DFT results

- Ba₃K in Fm-3m: r²SCAN+D4 (remark: doubtful: it includes the strain energy of another functional's geometry) ΔHf 0.14 eV atom⁻¹
- CdHgSSe in P3m1: PET-OMAD-S (machine-learned potential) ΔHf -0.38 eV atom⁻¹